Calculations on a substitutional N impurity at the O site (N_O) in C-type La₂O₃ with r2SCAN meta-GGA (remark: this charge state isn't settled) yield a Bader charge of the N atom in charge state +5 of 0.42 e, a Bader charge of the N atom in charge state +4 of 0.08 e, a Bader charge of the N atom in charge state +2 of -0.60 e, a Bader charge of the N atom in charge state 0 of -1.34 e and a Bader charge of the N atom in charge state -1 of -1.76 e.

With LAK, we obtain for interstitial N in a-HfO₂/a-SiO₂ with 1.7 per nm² of excess O, between TiN(001) electrodes (in the electrode's outer plane at interface 2 (with the amorphous SiO2), 8.6×10¹³ per cm²) (remark: one site in one model) a Bader charge on N of -1.23 e.

Calculations on the reaction N (adatom) + Sb (top layer) → N (top layer) + Sb (adatom) (incorporation of an adatom) on clean (110) face of GaSb (1.58 nm² supercell) with r2SCAN+rVV10 yield a Bader charge of N as an adatom of -1.50 e.

With r2SCAN meta-GGA, we obtain for a N interstitial (Nᵢ) in InAlP₂ in P-4m2 a Bader charge of the N atom in charge state +1 of -1.73 e, a Bader charge of the N atom in charge state 0 of -2.26 e and a Bader charge of the N atom in charge state -1 of -2.21 e.